compound, symmetry, system, theory, remark, result
Si in place of Hf at the 180° domain wall on (010) in polar orthorhombic (Pca21) HfO2, -, "with the tetragonal pattern kept and the polar layers in register, at -1% biaxial strain across the polar axis, charge 0, defect at (0, 0, 0) of the non-polar parent's cell, one defect per 53 Å² of wall", r2SCAN on r2SCAN+rVV10 geometries, not checked against measurements, size of its energy difference between the two domains 0.000 eV
bare Mo(110), -, "3-hexyne adsorbed, 1.12 nm² cell", r2SCAN+rVV10, -, shortest distance from the molecule's C to the surface's Mo 2.14 Å; elongation of the molecule's most stretched C-C bond on adsorption 17 %; net Bader charge of the adsorbed molecule -1.14 e
bare wurtzite ZnO(10-10) surface, -, "surface Zn atom (bonded to 2 O, and to 2 Cl of the adsorbate; 1.4 Å above the adsorbate-free surface's top heavy atom) beside the adsorbed product of the step HfCl3* → HfCl2* + Cl* (earlier: HfCl4 dissociates at its bond to Cl), coverage 0.75 per nm²", PBEsol ΔSCF on r2SCAN+rVV10 geometries, "its lab check passed, but had no case like this; the product may have lower forms", core-level Zn 2p3/2 binding-energy shift (relative to the substrate's own line) 1.34 eV
the gas-phase reaction Ta(SiMe3)F4 → TaF4 + SiMe3, -, -, r2SCAN-D4//PBE0-D3(BJ), not checked against measurements, bond dissociation enthalpy at 298 K 228.9 kJ/mol
TiN(100) (clean surface), -, "reaction HCOOH → O2CH* + H* (by O-H scission, with the H going to the surface's N), 1.16 nm² cell, gas at 10 Pa", transition-state theory on r2SCAN+rVV10, this method missed its lab check on sticking probabilities, "log10 of the prefactor of the reaction from the adsorbed state in s⁻¹ (250 °C) 12.7; log10 of the rate constant of the reaction from the adsorbed state in s⁻¹ (250 °C) 13.0; log10 of the reverse rate constant in s⁻¹ (250 °C) 6.9; log10 of the forward rate per site in s⁻¹, ignoring the reverse reaction (250 °C) 4.5"
baddeleyite-type HfO2, -, "point defect Cu_i, net spin 0 μB at charge +1 and 1 μB at charge 0", HISS, one charge is never the lowest (negative U); the host also self-traps holes; such values missed their lab check, emission width at 0 K (hole capture at charge 0) 0.56 eV
Si2H6 adsorbed on the Ir(111) surface with 1.9 preadsorbed acetylacetonate ligands per nm², -, "1.61 nm² cell, acac: acetylacetonate", RPBE//rev-vdW-DF2, "the same calculation in rev-vdW-DF2 missed its lab check on clean surfaces; an adsorbed state may be short-lived; only a state on top of the layer, and a chemisorbed one may have been missed; it may split as it lands", adsorption energy (negative if bound) 0.18 eV
amorphous 2:1:1 indium-gallium-zinc oxide, -, "O atom (bonded to 3 In and 1 Ga at 1.97 to 2.30 Å), defect-free, quenched sample 1", r2SCAN meta-GGA, such values missed their lab check; a learned potential made the glass, quadrupole coupling C_Q of ¹⁷O 2.40 MHz; field-gradient asymmetry η 0.60
NH adsorbed on the hydrogen-terminated Si0.5Ge0.5(100) surface with a (2×1) dimer reconstruction and a single H on each dimer atom, -, "coverage 0.82 per nm², intact", rev-vdW-DF2//r2SCAN+rVV10, "not checked against measurements; one random arrangement of the alloy; at best metastable, as a reacted form is lower in r2SCAN+rVV10; a bond of the surface opens", adsorption energy (negative if bound) -2.99 eV
shorted thin-film capacitor of wurtzite-structured Al0.67Sc0.33N(0001) with Ti-terminated TiN(111) as top and bottom electrodes, -, "8 cation planes thick, ordered alloy with zigzag chains of the rarer cation, rock-salt TiN strained to fit the film, single domain, with 1/3 N added for each outermost cation at its top interface, polarized away from the top interface", RPBE on r2SCAN+rVV10 geometries, "the same calculation in HSE06 missed its lab check; the electrode is strained by up to 5.6%; an interface reacted; carriers spilled into the film in r2SCAN+rVV10, so barriers and fields reflect a pinned band edge, not the interface", electron barrier (interface that the polarization points away from) -0.37 eV; electron barrier (interface that the polarization points toward) 1.67 eV; hole barrier (interface that the polarization points away from) 3.49 eV; hole barrier (interface that the polarization points toward) 1.44 eV
"AlMe3 adsorbed on GaN(0001), with three Cl for every four top Ga atoms", -, "coverage 0.95 per nm², intact", rev-vdW-DF2//r2SCAN+rVV10, "not checked against measurements; the slab has an unscreened polarization field; at best metastable, as a reacted form is lower in r2SCAN+rVV10; a bond of the surface opens", adsorption energy (against half a free Al2Me6 molecule) -0.21 eV
rutile TiO2, -, "H_i–H_i, charge +2, C1 symmetry, local vibrational mode: the 4th highest of 4, a bend or wag of H across its bond to O", r2SCAN meta-GGA, the perfect host has unstable modes in r2SCAN, share of the mode's kinetic energy (on the other of the defect's two H) 0.93; share of the mode's kinetic energy (on an O 0.98 Å from the defect's H) 0.03; angle of the motion from the c axis (for the other of the defect's two H) 87 degrees
Si(001)-(2×1):Cl with rebonded SB steps, -, "reaction SiH2(g) + Cl* → SiH2Cl* (insertion in a surface bond) at a surface Si atom that is rebonded to a step, 4.73 nm² cell", r2SCAN+rVV10, -, Si-Si distance at the transition state (a bond that the reaction forms) 2.96 Å; Si-Cl distance at the transition state (a bond that the reaction forms) 2.37 Å; Si-Cl distance at the transition state (a bond that the reaction breaks) 2.24 Å; lower bound on the transition state's imaginary frequency 144 cm-1
"ZnEt2 adsorbed on fluorinated α-Al2O3(0001), with 15.3 bridging F per nm²", -, "coverage 0.73 per nm², intact", HSE06-D3//r2SCAN+rVV10, not checked against measurements, adsorption energy (negative if bound) -0.51 eV
the gas-phase dissociation GeMe2F → GeMe2 + F, -, -, B2GP-PLYP-D3(BJ)//ωB97X-D3(BJ), not checked against measurements; a structure keeps a stray imaginary mode, bond dissociation energy at 0 K 4.38 eV
clean (0001) facet of Ru, -, "reaction [C5H14NSi]* + Ru(EtCp)2 → EtCp* + [C5H14NSi]Ru(EtCp)* (Ru(EtCp)2 = bis(ethylcyclopentadienyl)ruthenium) at a full inhibitor layer of (dimethylamino)trimethylsilane (bound by SiMe3(NMe2) → SiC5H14N* + ½ H2; 1.9 per nm²), 1.57 nm² cell, gas at 10 Pa", transition-state theory on optB88-vdW//r2SCAN+rVV10, "not checked against measurements; from a constrained structure, not a true saddle; with estimated vibrations", log10 of the rate constant of the reaction from the adsorbed state in s⁻¹ (250 °C) -32.2
InGaZnO4, P2/m, "Tc on Ga's site, Ga and Zn ordered in rows, charge +3, spin 1/2, about Cs symmetry, nucleus: O with 1 Tc at 1.78 Å and 2 Zn at 2.12 Å, 1.78 Å from the atom with the most spin", HSE06 hybrid DFT, -, principal ¹⁷O hyperfine value (smallest in size) 13.3 MHz; principal ¹⁷O hyperfine value (middle in size) 13.8 MHz; principal ¹⁷O hyperfine value (largest in size) -60.8 MHz; core-polarization part of the isotropic ¹⁷O hyperfine coupling 18.4 MHz
zinc-blende BP, F-43m, "interstitial Si, neutral, 1e20 defects/cm³", PBEsol (partly with r2SCAN force constants) + T-matrix and Boltzmann transport, "the same calculation in r2SCAN missed its lab check; from a small supercell, whose images affect the defect strongly", "lattice thermal conductivity at 300 K (with only the defect's force-constant change, as if it had no mass) 194 W/(m K)"
amorphous indium gallium oxide with an atomic In:Ga ratio of 2:1, -, "O atom (bonded to 3 In at 2.05 to 2.10 Å), defect-free, quenched sample 2", r2SCAN with semicore states, such values missed their lab check; a learned potential made the glass, quadrupole coupling C_Q of ¹⁷O 5.35 MHz
Zr substituting for Al at the Σ5 (210)[001] symmetric tilt grain boundary in CsCl-type NiAl, -, "substituting on the most open Al site, one solute atom per 0.73 nm²", r2SCAN meta-GGA, not checked against measurements, segregation energy from a substitutional site in bulk NiAl (negative if bound) -1.08 eV
the gas-phase dissociation GaCl(PH3)⁻ → Ga(PH3)⁻ + Cl, -, -, ωB97M-V//ωB97X-D3(BJ), not checked against measurements, dissociation energy at 0 K 4.67 eV
adsorbate-free cubic-phase TaN(100) with structural distortion, -, "C atom (bonded to H and 2 O, and to N of the surface) of intact adsorbed HCOOH, coverage 0.65 per nm²", PBEsol ΔSCF on r2SCAN+rVV10 geometries, "its lab check passed, but had no case like this; the thin slab distorts; the surface is metastable, as it has a lower form; the slab is probably too thin, so it may be 0.4 eV off; at best metastable, as a reacted form is lower", "core-level C 1s binding energy (from the Fermi level, calibrated to one measured line) 288.60 eV"
amorphous 1:3:2 indium-gallium-zinc oxide, -, "Ga atom (neighbours O at 1.84, 1.85, 1.87 and 1.88 Å; nearest metal In at 3.00 Å; 2.71 Å from the defect) at interstitial H (charge 0; as H on metal; nearest metals In at 2.2 Å, Ga at 2.7 Å, Ga at 2.9 Å, Zn at 3.0 Å and Zn at 3.0 Å)", LAK on r2SCAN geometries, a learned potential made the glass; the isotropic part lacks core polarization; this form is never the stable one in HSE06, isotropic ⁶⁹Ga hyperfine coupling -22.6 MHz; principal ⁶⁹Ga hyperfine value (smallest in size) -21.8 MHz; principal ⁶⁹Ga hyperfine value (middle in size) -22.4 MHz; principal ⁶⁹Ga hyperfine value (largest in size) -23.6 MHz
interstitial F in amorphous In-Ga-Zn-O with an In:Ga:Zn atomic ratio of 4:1:1, -, "at a site where it rests at charge -1 as a fluoride ion, with F bonded to In at 2.13 Å, In at 2.17 Å, Fermi level at the conduction band minimum, against ½F2", DD-PBE0, a learned potential made the glass; not checked against measurements; one site in one model; includes a lasting rearrangement of the glass, formation energy (charge -1) -3.34 eV